Computed values

At the GGA-PBEsol level, titanium nickel silicide (TiNiSi) (space group P6$_3$mc) shows a C$_{33}$ of 250.3 GPa, a C$_{44}$ of 113.2 GPa, an orientationally averaged unscreened plasma frequency of 1.577 eV, an in-plane Drude plasma frequency of 1.750 eV, a Drude plasma frequency for light polarized along c of 1.158 eV and an orientation-averaged ρλ product of 42.62 10⁻¹⁶ Ω m².
According to HISS+SOC, Cd$_2$GeO$_4$ (cadmium orthogermanate) (space group C2/m) (in the Cd$_2$HfO$_4$ lattice) has a calculated minimum vertical band gap of 2.311 eV.